formula & symmetry & experiment & functional & remark & result \\
\hline
Al4SnTe4 & I-4 & - & r2SCAN+rVV10 & - & theoretical direct band gap 2.10 eV \\
LaTeI & Pnma & - & r2SCAN+rVV10 & - & atomic volume 35.1 Å³ per atom \\
pyrochlore La2Hf2O7 & Fd-3m & - & DFT (r2SCAN) & - & compression modulus 176 GPa \\
Nd2NiIn & Cmcm & - & DFT (PBEsol) & 4f moments left out & net spin moment 0.00 μB per atom \\
Co2TaAl & P4/mmm & - & DFT (r2SCAN) & - & compression modulus 202 GPa \\
β-tantalum(001) & P4_2/mnm & Ta (Im-3m): mean surface energy = 2.5 J/m² (solid at melting point) & DFT (r2SCAN) & - & surface energy 2.76 J/m^2 \\
VTcSi4 & Cmmm & - & DFT (r2SCAN) & - & E_f -0.50 eV atom⁻¹ \\
Co4Si3B & R3 & - & DFT (r2SCAN) & the magnetic order is undecided & net spin moment 0.00 μB per atom \\